First-principles data

DFT-r2SCAN run on zinc-blende GaAs (F-43m), Be on Ga's site next to a vacancy of As, charge +2 (remark: such values missed their lab check; one k-point can split like atoms by about 0.3 eV) finished: initial-state chemical shift of the As 3d binding energy with respect to the defect-free host, averaged over 3 atoms located 2.8 Å from the center of the defect = 0.17 eV, initial-state chemical shift of the As 3d binding energy with respect to the defect-free host, averaged over 2 atoms located 4.3 Å from the center of the defect = 0.57 eV, initial-state chemical shift of the As 3d binding energy with respect to the defect-free host, averaged over 3 atoms located 5.4 Å from the center of the defect = 0.61 eV